Simulation summary

crystal & system & functional & remark & result \\
\hline
reaction Ti(N(CH3)2)4(g) + 2/3 Si3H8(g) → TiSi2(s) + 2 HN(CH3)2(g) + 2 CH3NCH2(g) + 8/3 H2(g) & - & optB88-vdW//rev-vdW-DF2 & this method missed its lab check, putting depositions too far uphill & electronic energy change of the reaction, ΔE 2.57 eV; ΔG at 200 °C with each gas at 1 bar -0.66 eV; ΔG at 300 °C with each gas at 1 bar -1.28 eV; ΔG at 400 °C with each gas at 1 bar -1.90 eV \\
cyclo-C(CCH$_{2}$)CHCHCHCH adsorbed on the Co/Si-terminated CoSi$_{2}$(110) surface & - & RPBE//rev-vdW-DF2 & the same calculation in rev-vdW-DF2 missed its lab check on binding energies & harmonic ΔG$_{ads}$ at 200 °C, 10 Pa 0.32 eV; harmonic ΔG$_{ads}$ at 300 °C, 10 Pa 0.65 eV; harmonic ΔG$_{ads}$ at 400 °C, 10 Pa 0.97 eV \\
Mg substituting for Ga, with H added, near the a-SiO$_{2}$/a-InGaZnO$_{4}$ interface & 2.7 Å into the a-InGaZnO$_{4}$ from interface 1 & HSE06 & one site in one model; the glass itself may hold the carrier; involves a charge at which the stack's own anions bond to each other; this method missed its lab check & E$_{t}$ − E$_{v}$ (+2/0), a-InGaZnO$_{4}$ 0.79 eV \\
amorphous Ga-Zn oxide (Ga:Zn = 1:2) & Zn atom (bonded to 4 O; 2.90 Å from the defect) at an O vacancy (charge 0; the missing O was bonded to 2 Ga and 2 Zn; nearest metals Ga at 1.5 Å, Zn at 1.5 Å, Ga at 1.9 Å, Zn at 2.9 Å and Ga at 3.5 Å) & r²SCAN & such values missed their lab check; a learned potential made the glass & ⁶⁷Zn C_Q 33.2 MHz; η$_{Q}$ 0.43 \\
Si$_{0.5}$Ge$_{0.5}$(100), with OH on each dimer's Si and H on its Ge, on alternate sides of the row & band of the Si-O stretch of OH bonded to Si (mixed with the bend of OH bonded to Si; motion of the slab's own bonds; the higher in wavenumber of 2 such; 3 modes per cell), 1.2 nm² supercell & r2SCAN+rVV10 & one random arrangement of the alloy & harmonic frequency ω of the band's lowest-frequency mode 882 cm⁻¹; harmonic frequency ω of the band's highest-frequency mode 888 cm⁻¹ \\
SiO$_{2}$(101) (α-cristobalite, 4.9 single silanols/nm²) & band of the O-H stretch of OH bonded to Si (one mode per cell) at the reacting site before the step Zr-O-H* + HfCl4 → Zr-O-HfCl3* + HCl (earlier: ZrCl4 binds at O-H and loses Cl as HCl, then H2O replaces the grafted group's Cl with OH, releasing HCl (three times)), 1.6 nm² supercell & PBEsol & not checked against measurements & absolute IR intensity A per cell (E-field perpendicular to the surface) 6.6 km/mol \\
an O vacancy holding one H in amorphous Sn-Zn oxide (Sn:Zn = 1:1) & - & HSE06 & a learned potential made the glass; not checked against measurements; leaves out levels buried in the valence band; some of its traps are shallow in r2SCAN, and may ionise in a larger cell & scatter (standard deviation) over sites of the occupied Kohn-Sham defect level, q = -1 0.46 eV \\
bare m-HfO$_{2}$(001) surface & surface Hf atom (bonded to 4 O, and to 2 Cl of the adsorbate; 0.8 Å below the adsorbate-free surface's top heavy atom) beside intact adsorbed HfCl4, 0.95 nm⁻² coverage & PBEsol ΔSCF on r2SCAN+rVV10 geometries & its lab check passed, but had no case like this; the surface is metastable, as it has a lower form; partly dissociated, with a bond stretched by over 18%; a bond of the surface opens; less sure for a transition metal in a compound & ΔBE(Hf 4f7/2) vs. the substrate peak 0.28 eV \\
the aqueous reaction HF + Sn(OH)3(NHSnF3) → SnF4 + Sn(OH)3(NH2) & undissociated molecules at 1 mol/L in pure water, no explicit solvent & r2SCAN-D4/SMD//B3LYP-D4 & checked against only a few measurements; the continuum hydrates HF too weakly & G(products) − G(reactants) at 25 °C -13.3 kJ mol⁻¹ \\
RuH$_{2}$(PF$_{3}$)$_{4}$ on the Al/Ru-terminated (110) surface of RuAl & - & rev-vdW-DF2 & this method missed its lab check; a pose with a barely broken bond is lower; some starts fell apart, so it may be short-lived & binding energy to the surface (negative if bound) -1.18 eV; E$_{form}$ using solid Ru and HF, PH$_{3}$ and H$_{2}$ gases as references -8.91 eV \\
amorphous ZrO2 on amorphous Al2O3 & O atom (bonded to 3 Zr at 1.99 to 2.12 Å; 2.6 Å from the defect's centre; 1.5 Å into the amorphous ZrO2 from the interface) at an O vacancy (charge +2; 1.9 Å into the amorphous ZrO2 from the interface) in a stack & r2SCAN ΔSCF on HSE06 geometries & atoms' shifts narrowly missed their lab check; one small model of the interface; includes a wider rearrangement of the stack; atoms move off their sites; the defect has rebonded away from its first site & defect-induced shift in the O 1s binding energy of the same atom 0.33 eV \\
otherwise clean Si(001)-2×1, with its top layer of Ge & band of the Si-H stretch of SiH bonded to two Ge and Si (one mode per cell) at the reacting site after the step SiH2* → SiH* + H* (bridging neighbouring atoms of two dimers in one row (Ge and Ge)), 2.4 nm² supercell & PBEsol & the product may have lower forms & average bond length for the stretching mode 1.530 angstrom \\
monoclinic gallia & O interstitial paired with Sn at the Ga position (O$_\text{i}$–Sn$_\text{Ga}$), charge 0, spin 1/2, on the Ga site with 6 O at a mean 2.00 Å, about C1 symmetry, nucleus: Ga with 5 O at 1.86 to 2.01 Å, 2.01 Å from the atom with the most spin & r2SCAN on HSE06 geometries & this charge is never the stable one; the isotropic part lacks core polarization; in a test radical the isotropic part was over 25% off the all-electron value & A$_{iso}$(⁶⁹Ga) -77.0 MHz; b(⁶⁹Ga) (axial hf term, A∥ = a + 2b) -1.66 MHz \\
perovskite compound PbTiO$_{3}$ & (110) epilayer, in-plane strain ε$_{∥}$ = -2%, space group Pm, pseudocubic a ≤ b & PBEsol & not checked against measurements & unit cell parameter a 3.885 angstrom; lattice parameter b 4.048 angstrom; c-axis length 3.911 angstrom; V$_{cell}$/Z 61.48 Å^3; average cation–anion–cation bond angle between linked octahedra 168.2 °; max. cell-angle deviation from 90° 1.6 ° \\
an extra W atom in amorphous LaAlO3 & charge +2, Fermi level at mid-gap, mean over cells' lowest sites & r²SCAN & not checked against measurements; a learned potential made the glass & E$_{sol}$ (ref. bulk W) 2.76 eV; solution energy relative to a free tungsten atom -5.17 eV \\
O vacancy with 2 La in place of 2 Hf beside it near the interface of orthorhombic HfO2(100) on amorphous SiO2 & 0.3 Å from interface 1, on the orthorhombic HfO$_{2}$ side & TASK & one site in one model; involves a charge at which the stack's own anions bond to each other; the same calculation in HSE06 missed its lab check & position of the +2/0 level above the valence-band top of orthorhombic HfO$_{2}$ 0.46 eV \\